Li2AgCu2 (I4/mmm); r²SCAN (remark: doubtful: the cell and its end members may not have kept one structure); enthalpy of mixing ΔH_mix from the I4/mmm end members Ag3Cu2 and Li3Cu2 -63.88 meV/atom